Crystal	Symmetry	Case	Theory	Result
Ca23HfSn4O32	Amm2	(100) surface	r²SCAN	γ_surf 0.69 J/m²
ordered K0.5Na0.5H2N3O9	No. 1	-	r²SCAN+rVV10	net magnetization 0.00 Bohr magnetons per atom